Calculated properties

MnCoAl [No. 107], (001) facet / r2SCAN / surface energy 1.63 J/m2